DFT results

At the r²SCAN-L level, Pb substituting for Mg in Mg2Au9Ag (P4/mmm) (1 in 4) (remark: doubtful: it includes the strain energy of another functional's geometry) shows a substitution energy of 1.9 eV.

According to r2SCAN meta-GGA, As incorporated on the S sublattice in orthorhombic CsLiFeS₂ (Cmme) (1 in 12) has a substitution energy of 2.4 eV.

According to mBEEF, C incorporated on the Ge sublattice (site 1 of 5) in trigonal Sn₅Ge₅Si₂ (P3m1) (1 in 15) (remark: doubtful: it includes the strain energy of another functional's geometry) has a substitution energy of 2.0 eV.

According to r²SCAN+rVV10, vanadium incorporated on the W sublattice in tetragonal WOCl₄ (I4) (1 in 5) has a substitution energy of 1.0 eV.

According to DFT-LDA, S incorporated on the Se sublattice (site 1 of 2) in rhombohedral MgScSe₂ (R3m) (1 in 14) (remark: doubtful: it includes the strain energy of another functional's geometry) has a substitution energy of -0.6 eV.

According to r²SCAN+rVV10, Li incorporated on the Mg sublattice in orthorhombic MgPt₃O₆ (Cmmm) (1 in 4) has a substitution energy of 2.4 eV.

At the DFT (PBEsol) level, Nb incorporated on the Ti sublattice in a sheet of TiPtSe₄ (1 in 6) shows a substitution energy of 1.2 eV.

According to DFT (PBEsol), S incorporated on the P sublattice (next to 4 Al) in monoclinic In₂Al₃P₂As₃ (Cm) (1 in 6) has a substitution energy of 0.2 eV.

At the HSE06 hybrid DFT level, Cu incorporated on the Rh sublattice in cubic RhPd₇ (Fm3̄m) (1 in 4) (remark: doubtful) shows a substitution energy of -3.3 eV.

At the AM05 level, Au incorporated on the Pt sublattice (11-fold site) in trigonal Pt₂Si (P31m) (1 in 18) (remark: doubtful: it includes the strain energy of another functional's geometry) shows a substitution energy of 0.6 eV.

At the MACE-MPA-0 (machine-learned potential) level, Ir incorporated on the Pt sublattice (site 1 of 4) in tetragonal V₂Pt₉Ag (P4/mmm) (1 in 18) shows a substitution energy of 0.7 eV.

According to DFT (PBEsol), N incorporated on the C sublattice in trigonal Sc₃C₂ (P3̄m1) (1 in 14) has a substitution energy of -3.2 eV.

According to rev-vdW-DF2, Cl incorporated on the Te sublattice in 1T-TiTe₂ (P3̄m1) (1 in 18) has a substitution energy of -1.2 eV.

According to DFT-LDA, Fe substituting for Ag in AgNCO (Cmcm) (1 in 8) (remark: doubtful: it includes the strain energy of another functional's geometry) has a substitution energy of 0.8 eV.

At the DFT-LDA level, S incorporated on the O sublattice (site 5 of 8) in monoclinic MgCdZn₆O₈ (Pm) (1 in 16) (remark: doubtful: it includes the strain energy of another functional's geometry) shows a substitution energy of 1.9 eV.

At the DFT-LDA level, Bi incorporated on the Se sublattice (site 3 of 4) in monoclinic Ta₃RuSe₈ (Cm) (1 in 16) (remark: doubtful: it includes the strain energy of another functional's geometry) shows a substitution energy of 2.3 eV.